DFT results

Within PBE0-D3(BJ)//ωB97X-D3(BJ), dissociative electron capture by gaseous RuCl(CO) to give Ru(CO) + Cl⁻ (remark: not checked against measurements; a ground state's spin is unsure) is found to have a thermodynamic threshold energy at 0 K of 0.07 eV.
the gas-phase dissociative electron attachment e⁻ + PbH2 → PbH + H⁻ was studied in ωB97M-V//ωB97X-D3(BJ) (remark: not checked against measurements), where its thermodynamic threshold energy at 0 K equals 1.41 eV.